Computed values

WC-type MoN in P-6m2; PBE+D3(BJ); density 9.166 g/cm³; mean distance to the nearest neighbour 2.171 Å; lattice constant a 2.848 Å; lattice constant c 2.836 Å; shortest distance from Mo to another atom 2.171 Å; vs experiment: a = 2.86, c = 2.804 Å (WC type); MoN (hexagonal): density = 9.2 g/cm³ (298 K)
GeBi2Sb2S7 in P3m1, trigonal; rev-vdW-DF2; density 5.461 g/cm³; mean distance to the nearest neighbour 2.731 Å; lattice constant a 3.948 Å; lattice constant c 21.59 Å; mean distance from the S site to its first shell of neighbours 2.807 Å
WMoO6 in P21/c; PBEsol; density 5.883 g/cm³; mean distance to the nearest neighbour 1.897 Å; lattice constant a 5.281 Å; lattice constant b 5.375 Å; lattice constant c 9.151 Å; β of the conventional cell 125.2 °
RbInH4 in I-4m2; PBEsol; density 3.139 g/cm³; lattice constant c 4.333 Å
Ba3TaZr2O9 in P4/mmm; PBE; density 6.864 g/cm³; mean distance to the nearest neighbour 2.257 Å; lattice constant a 4.197 Å; lattice constant c 12.63 Å; mean distance from the Zr site to its 6 nearest neighbours 2.114 Å
ordered Fe2Ga0.5Al0.5B2 in Cmmm, orthorhombic; PBEsol; density 6.748 g/cm³; mean distance to the nearest neighbour 1.995 Å; lattice constant a 2.909 Å; lattice constant b 10.96 Å; lattice constant c 5.610 Å; mean distance from the Fe site to its 6 nearest neighbours 2.128 Å
zinc nickel oxide (ZnNiO2) in R-3m, rhombohedral; PBEsol; density 6.957 g/cm³; mean distance to the nearest neighbour 2.095 Å; lattice constant a 2.984 Å; lattice constant c 14.49 Å; mean distance from the Zn site to its 6 nearest neighbours 2.122 Å
nickel in Im-3m, cubic; PBE; density 8.867 g/cm³; mean distance to the nearest neighbour 2.426 Å; lattice constant a 2.801 Å; mean distance from the Ni site to its 8 nearest neighbours 2.426 Å; vs experiment: Ni (Fm-3m): density = 8.9 g/cm³ (fibre); Ni (bcc, Im-3m): a = 2.82 Å (film, for GaAs(001), epitaxial on GaAs(001), grown at 170 K)